## MoSiC2 (P6_3mc, no. 186)
HSE06 results
computed energy gap: 0.48 eV